DFT results

Task: estimate the r2SCAN+rVV10 result for a rock-salt MgO supercell with 5 of its 16 Mg atoms replaced by Be (SG P1, 1 SQS cell, unstressed) (remark: not checked against measurements).
Answer: avg. bond distance for Be 1.605 angstrom, shortest Be bond length 1.508 angstrom, Be effective coordination number 3.1, Δr$_{max}$(Be) from the ideal site 1.12 angstrom, avg. bond distance for Mg 2.070 angstrom and shortest Mg bond length 1.935 angstrom

Q: What does r2SCAN+rVV10 give for rock-salt MgO with 4 Be for Mg in 16 formula units (one quasi-random cell, (111) film at -2% biaxial strain, space group P1) (remark: not checked against measurements; for one orientation of the dopants)?
A: The avg. bond distance for Be is 1.598 angstrom, the shortest Be bond length is 1.517 angstrom, the Be effective coordination number is 3, the Δr$_{max}$(Be) from the ideal site is 0.97 angstrom, the avg. bond distance for Mg is 2.062 angstrom and the shortest Mg bond length is 1.962 angstrom.

Task: estimate the r2SCAN+rVV10 result for a 180° ferroelectric domain wall lying in the (31$\bar{4}$0) plane of wurtzite BeO (an IDB* broken by a kink at every 3.5 cells, which steps forward by shifting these kinks along, with both directions across the polar axis strained by +4%).
Answer: average length of the bonds formed by Be within a ferroelectric domain 1.679 angstrom, mean bond length d$_{av}$ of Be in the domain-wall layer 1.675 angstrom and mean bond length l$_{av}$ of Be at the top of the barrier to domain-wall motion 1.679 angstrom